Simulation summary

Within r2SCAN, Hf3NbZn12 [#123] is found to have a volume of 15.7 Å³/atom.